First-principles data

Calculations on SiGe (space group P$\bar{3}$m1) with DFT-PBE yield a unit-cell parameter a of 3.950 angstrom and a lattice parameter c of 6.529 angstrom.